{"compound": "GaPt₅As", "space_group": "P4/mmm, tetragonal", "method": "AM05+SOC", "density of states within about 0.2 eV of the Fermi level [states/eV per atom]": 0.183}
{"compound": "CuTi₆Te₂", "space_group": "P-62m, hexagonal", "method": "DFT (LDA)", "density of states within about 0.2 eV of the Fermi level [states/eV per atom]": 0.753}
{"compound": "NiCoCaSi₂", "space_group": "P4₂/mmc, tetragonal", "method": "v2-sregTM", "density of states within about 0.2 eV of the Fermi level [states/eV per atom]": 0.714}
{"compound": "Tl2Se", "space_group": "P-3m1", "system": "on the lattice of In2Se", "method": "LDA (VWN)", "density of states within about 0.2 eV of the Fermi level [states/eV per atom]": 0.192}
{"compound": "AlSrB₂O₆", "space_group": "R-3, rhombohedral", "system": "at a pressure of 8 GPa", "method": "r2SCAN+rVV10", "density of states within about 0.2 eV of the Fermi level [states/eV per atom]": 0.765}
{"compound": "Zr₆CO₂", "space_group": "P-31m, trigonal", "method": "DFT (r2SCAN)", "density of states within about 0.2 eV of the Fermi level [states/eV per atom]": 0.780, "shear modulus (Hill average) [GPa]": 70.00, "Young's modulus (Hill average) [GPa]": 184.2, "elastic constant C11 [GPa]": 276.8, "elastic constant C12 [GPa]": 117.7, "elastic constant C13 [GPa]": 105.4}
{"compound": "WV2S4Se2", "space_group": "P-6m2", "system": "on the lattice of WTa2S4Se2", "method": "mBEEF", "density of states within about 0.2 eV of the Fermi level [states/eV per atom]": 0.155, "spin polarisation near the Fermi level [%]": 55.73, "largest spin moment on one atom [μB]": 1.270}
{"compound": "1T-TiSe₂", "system": "under 4 GPa pressure, initially 1T with octahedral coordination", "method": "r2SCAN+D3(BJ)", "density of states within about 0.2 eV of the Fermi level [states/eV per atom]": 0.254, "mean Fermi velocity [10⁵ m/s]": 3.866, "enthalpy relative to the R-3m structure [meV/atom]": -79.72}
{"compound": "CrS2", "space_group": "P-3m1", "method": "DFT (r2SCAN)", "density of states within about 0.2 eV of the Fermi level [states/eV per atom]": 0.485, "mean Fermi velocity [10⁵ m/s]": 4.104, "spin polarisation near the Fermi level [%]": 67.09, "largest spin moment on one atom [μB]": 2.551}
{"compound": "AlTlPAs", "space_group": "I4₁md, tetragonal", "system": "using the ScAlPAs cell parameters", "method": "DFT (LDA)", "density of states within about 0.2 eV of the Fermi level [states/eV per atom]": 0.407}
{"compound": "MnIr₅Ti₂", "space_group": "Amm2, orthorhombic", "method": "BEEF-vdW", "density of states within about 0.2 eV of the Fermi level [states/eV per atom]": 0.816, "spin polarisation near the Fermi level [%]": -5.11, "largest spin moment on one atom [μB]": 2.951}
{"compound": "AuScSr₂S₆", "space_group": "Fm-3m, cubic", "method": "hybrid DFT (HSE06)", "density of states within about 0.2 eV of the Fermi level [states/eV per atom]": 0.242}
{"compound": "CdPb₂SSe₂", "space_group": "I4mm, tetragonal", "system": "under biaxial strain of +1.6% in the (001) plane", "method": "rev-vdW-DF2", "density of states within about 0.2 eV of the Fermi level [states/eV per atom]": 0.075}
{"compound": "CdZn3S3Se", "space_group": "R3m", "method": "WC", "density of states within about 0.2 eV of the Fermi level [states/eV per atom]": 0.164}
{"compound": "RhLaSi₂", "space_group": "Cmcm, orthorhombic", "system": "+2% [010] uniaxial strain, lateral dimensions fixed", "method": "DFT (r2SCAN)", "density of states within about 0.2 eV of the Fermi level [states/eV per atom]": 0.504, "energy relative to the unstrained cell [meV/atom]": 4.611, "uniaxial stress, positive in tension [GPa]": 3.987}
{"compound": "Ga₃CuSc₃Ge₂", "space_group": "P-62m, hexagonal", "method": "DFT (PBEsol)", "density of states within about 0.2 eV of the Fermi level [states/eV per atom]": 0.484}
{"compound": "Ti5Si", "space_group": "R32", "method": "v2-sregTM", "density of states within about 0.2 eV of the Fermi level [states/eV per atom]": 0.892}
{"compound": "Ir₂Ta", "space_group": "P6₄22, hexagonal", "method": "DFT (r2SCAN)", "density of states within about 0.2 eV of the Fermi level [states/eV per atom]": 0.894}
{"compound": "NiAu₅P", "space_group": "P4/mmm, tetragonal", "method": "DFT (PBEsol)", "density of states within about 0.2 eV of the Fermi level [states/eV per atom]": 0.603, "shear modulus (Hill average) [GPa]": 28.57, "Young's modulus (Hill average) [GPa]": 80.53, "elastic constant C11 [GPa]": 186.7, "elastic constant C12 [GPa]": 130.0, "elastic constant C13 [GPa]": 135.0}
{"compound": "Ag₃O₂", "space_group": "R-3m, rhombohedral", "method": "DFT (PBEsol)", "density of states within about 0.2 eV of the Fermi level [states/eV per atom]": 0.793, "shear modulus (Hill average) [GPa]": 7.14, "Young's modulus (Hill average) [GPa]": 20.34, "elastic constant C11 [GPa]": 53.00, "elastic constant C12 [GPa]": 43.14, "elastic constant C13 [GPa]": 36.79}
{"compound": "Pt3Cu2", "space_group": "R-3m", "system": "at 5 GPa", "method": "hybrid DFT (HSE06)", "density of states within about 0.2 eV of the Fermi level [states/eV per atom]": 0.467}
{"compound": "In₃Ru₇", "space_group": "C2/m, monoclinic", "method": "DFT (PBEsol)", "density of states within about 0.2 eV of the Fermi level [states/eV per atom]": 1.006, "shear modulus (Hill average) [GPa]": 54.54, "Young's modulus (Hill average) [GPa]": 151.2, "Poisson's ratio (Hill average)": 0.386, "longitudinal speed of sound in a polycrystal [km/s]": 5.061, "transverse speed of sound in a polycrystal [km/s]": 2.179}
{"compound": "Y3MnAl3Pb2", "space_group": "P-62m", "method": "MS2", "density of states within about 0.2 eV of the Fermi level [states/eV per atom]": 0.613, "spin polarisation near the Fermi level [%]": -21.91, "largest spin moment on one atom [μB]": 2.952}
{"compound": "Li₅Ge", "space_group": "R32, rhombohedral", "method": "WC", "density of states within about 0.2 eV of the Fermi level [states/eV per atom]": 0.341}